[LAK on r2SCAN geometries] amorphous In-Ga-Zn oxide (In:Ga:Zn = 1:1:2), O atom (neighbours Zn at 1.98 Å (which has 4 O), Zn at 1.99 Å (4 O), In at 2.10 Å (5 O), In at 2.38 Å (6 O); 2.43 Å from the defect) at an O vacancy (charge +1; the missing O was bonded to 1 In and 2 Zn; nearest metals Zn at 1.7 Å, Zn at 2.2 Å, In at 2.2 Å, Zn at 2.8 Å and In at 3.2 Å) (remark: a learned potential made the glass; it may ionize in a larger cell; this form is never the stable one in HSE06): s-channel spin population in the atom's projector augmented-wave sphere = 0.004 electrons, p-electron spin moment of the atom within its PAW sphere = 0.040 electrons
[r2SCAN] amorphous oxide with a metal composition of In:Ga:Zn = 2:1:1, 11 O atoms (those within 4 Å of the defect) at an O vacancy (charge +2; the missing O was bonded to 1 In and 2 Ga; nearest metals In at 2.1 Å, Ga at 2.6 Å, Ga at 2.7 Å, Zn at 3.2 Å and In at 3.3 Å) (remark: not checked against measurements; a learned potential made the glass; without the cell's charged background, about 0.2 eV higher per unit of positive charge): average defect-induced change in the initial-state O 1s binding energy of the same atoms = 0.00 eV
[PBEsol ΔSCF on r2SCAN+rVV10 geometries] Ru(0001), with a quarter layer of O in hcp hollows (2×2), C atom (in C8H10O2Ru; bonded to 3 C and Ru; one of 2 alike) of the adsorbed product of the step Ru(dmbd)(CO)3 → Ru(dmbd)(CO)2* + CO* (dmbd = 2,3-dimethylbutadiene), coverage 0.99 per nm² (remark: not checked against measurements; the product may have lower forms): core-level C 1s binding-energy shift (relative to C bonded to 3 C and Ru in gaseous Ru(dmbd)(CO)3, after adding the adsorbate-free surface's work function) = -1.24 eV
[HSE06 ΔSCF on r2SCAN+rVV10 geometries] OH-terminated m-HfO₂(1̄11) (terminal OH: 2.3 nm⁻², bridging OH: 2.3 nm⁻²), Br atom (in Br3Hf; bonded to Hf) of reacted HfBr4 (split into Br3Hf (on Hf and O) and Br (on Hf)), coverage 0.76 per nm² (remark: not checked against measurements; other products may be lower): Br 3d5/2 core-level shift with respect to Hf-bound Br in gaseous HfBr₄ = -2.17 eV
[transition-state theory on optB88-vdW//r2SCAN+rVV10] clean (110) surface of tungsten, reaction MoCl5 → MoCl4* + Cl* at a full inhibitor layer of p-toluidine (bound by toluidine → C7H8N* + ½ H2; 2.0 per nm²), less one molecule per cell,, 1.48 nm² cell, gas at 10 Pa (remark: not checked against measurements; from a constrained structure, not a true saddle; other bonds change too; with estimated vibrations): log10 of the back-reaction rate constant in s⁻¹ at 400 °C = 10.6
[HSE06 on r2SCAN geometries] amorphous Ga2O3, Ga atom (bonded to 5 O at 1.87 to 1.96 Å) (the lower in coupling of 2 such), defect-free, quenched sample 3 (remark: such values missed their lab check; a learned potential made the glass): gallium-71 quadrupolar coupling C_Q = -12.1 MHz
[transition-state theory on RPBE//r2SCAN+rVV10] hydrogen-passivated (2×1) reconstruction of the silicon (001) surface, outside the reaction site, reaction SiH4(g) → SiH3* + H* (dissociative adsorption) at the two atoms of one dimer (bare Ge and bare Ge), 2.36 nm² cell (remark: r2SCAN+rVV10 missed its lab check on barriers): base-10 logarithm of the per-site rate (s⁻¹, per free site) of barrier crossing from the gas at 1 Torr and 400 °C = -2.4, base-10 logarithm of the per-site rate (s⁻¹, per free site) of barrier crossing from the gas at 1 Torr and 600 °C = -1.0, base-10 logarithm of the per-site rate (s⁻¹, per free site) of barrier crossing from the gas at 1 Torr and 800 °C = -0.2, base-10 logarithm of the per-site rate (s⁻¹, per free site) of barrier crossing from the gas at 1 Torr and 1000 °C = 0.5
[r2SCAN+rVV10] (111)-oriented TiN terminated by a full monolayer of NH instead of the next plane of nitrogen, MoCl5 adsorbed, 0.93 nm² cell (remark: crowded by its periodic images; the adsorbed molecule is an ion): d(Cl_ads–H_surf), shortest = 2.43 Å, maximum Mo-Cl bond elongation upon adsorption = 8 %, Bader charge of the adsorbate = -0.87 e
[r2SCAN+rVV10] Si₂Cl₆ on a β-Si₃N₄(0001) substrate with NH₂ and NH areal densities of 6.0 and 6.0 nm⁻², respectively, coverage 0.67 per nm², intact: shortest bond from adsorbate Si to surface N = 1.83 Å, shortest donor-H-to-acceptor distance in N-H···Cl hydrogen bonds from the surface = 2.44 Å, maximum adsorption-induced Si–Cl bond length change = 0.245 Å, largest-magnitude change in Si-Si bond length on adsorption (signed) = 0.044 Å
[r2SCAN] cubic SrTiO₃, substitutional B on the Ti site (BTi): nearest-neighbour B–O distance, charge state +3 = 1.43 Å, off-center distance of the B dopant, charge state +3 = 0.91 Å, nearest-neighbour B–O distance, charge state -1 = 1.39 Å, off-center distance of the B dopant, charge state -1 = 1.00 Å
[r2SCAN+rVV10] hydrogen-terminated Ge(001)-2×1 surface, reaction BCl3(g) + H* → BCl2* + HCl(g) (exchange with a surface group; the two bonds swap partners) at a surface Ge atom, 2.56 nm² cell (remark: not checked against measurements): activation barrier from the adsorbed state = 1.35 eV, E_TS relative to separated reactants = 1.05 eV, reverse barrier from the adsorbed products = 0.75 eV, max(E_j − E_i) over all states i and later states j of the reaction path, including the desorbed state = 1.35 eV
[B2GP-PLYP-D3(BJ)//ωB97X-D3(BJ)] CCl₃ + Br channel of gas-phase CCl₃Br dissociation (remark: not checked against measurements): BDE at 0 K = 2.19 eV
[ωB97M-V//r2SCAN+rVV10] biaxially strained H-covered Si(001)-(2×1), ε = −1.5%, reaction Si2H6(g) + H* → SiH3* + SiH4(g) (exchange with a surface group; the molecule's Si atom gives one of its own H atoms to the leaving group, and takes the surface's) at a surface Si atom, 2.29 nm² cell (remark: not checked against measurements): reactant adsorption energy (negative if bound) = -0.47 eV, reaction energy from separated reactants to separated products = -0.33 eV, E(adsorbed products) − E(separated reactants), before desorption = -0.53 eV, energy needed to release the adsorbed product into the gas phase = 0.21 eV
[rev-vdW-DF2//PBE0-D3(BJ)] gas-phase reaction Zr(CH3O)(MeCp)2(CH3) → Zr(cyclo[C(CH2)CHCHCHCH])(MeCp)(CH3) + CH3OH (remark: the same calculation in ωB97M-V missed its lab check on main-group barriers; the saddle lies below the separated products): ΔH‡_298 (single step) = 167.6 kJ mol⁻¹
[r2SCAN with HSE06 band edges + a polaron self-interaction correction] monoclinic ordered In₀.₁₂₅Al₀.₈₇₅N (Cm), substitutional Zn on the In site (ZnIn), an ordered alloy (remark: such peaks were too low in GaN; this method missed its lab check on levels): emission peak energy for radiative electron capture in charge state 0 = 2.79 eV
[RPBE + Boltzmann transport] Hf2Si (I4/mcm) (remark: the same calculation in r2SCAN missed its lab check): electron mean free path λ along a at 295 K, from the ρλ product and the phonon-limited resistivity = 8.18 nm, EMFP at 295 K, ∥ c (ρλ product / phonon-limited resistivity) = 7.49 nm, current-weighted average electronic mean free path in the a direction at 295 K = 9.32 nm, current-weighted electron mean free path along the c axis at 295 K = 8.74 nm